First-principles data

Formula & Space group & Case & Method & Remark & Volume per atom [Å³ per atom] \\
\hline
SnGe & P63mc & - & GFN1-xTB (tight binding) & - & 28.3 \\
InGa4AlAs6 & #156 & - & GFN1-xTB (tight binding) & - & 23.8 \\
PdNi2Ge4 & #166 & - & MACE-MPA-0 (machine-learned potential) & - & 15.7 \\
In2ZrF6 & #12 & -2% uniaxial strain parallel to [100] & r2SCAN meta-GGA & doubtful: the cell may not be fully relaxed & 19.2 \\